Computed values

With HSE06@PBE, we obtain for aluminum niobate (AlNbO₄) [P2₁/c] (pressurized to 9 GPa) a calculated Eg^dir of 4.308 eV.
With DFT-PBE, we obtain for BaPbTi₂O₆ [P4/mmm] (pressurized to 10 GPa) a calculated Eg^dir of 1.958 eV.
Calculations on Al₃NP₂ [I4̄m2] with DFT (LDA) yield a calculated Eg^dir of 0.804 eV.
With HSE06@PBE, we obtain for M'-LuTaO4 [P2/c] (+1% biaxial strain in the (001) plane) a calculated Eg^dir of 6.389 eV.